Computed values

crystal & symmetry & method & result \\
\hline
NiCo$_{2}$HfSi$_{4}$ & Pm, no. 6 & r2SCAN & near-Fermi-level density of states (DOS, window half-width ≈ 0.2 eV) 0.526 states/eV per atom \\
palladium (Pd) & Fm$\bar{3}$m, no. 225 & PBE+SOC & near-Fermi-level density of states (DOS, window half-width ≈ 0.2 eV) 2.062 states/eV per atom; average v$_{F}$ 2.883 10⁵ m/s \\